Calculated properties

the reaction MoCpN* → Mo(Cp)* + N* on Mo(110) by harmonic transition-state theory on optB88-vdW//rev-vdW-DF2 (remark: the same calculation in rev-vdW-DF2 missed its lab check on barriers) => log10 of the rate constant of the forward reaction in s⁻¹ at 200 °C 3.0, log10 of the rate constant of the forward reaction in s⁻¹ at 300 °C 4.8, log10 of the rate constant of the forward reaction in s⁻¹ at 400 °C 6.1, 300 °C reverse rate constant per site at unit coverages, log10(k/s⁻¹) 7.8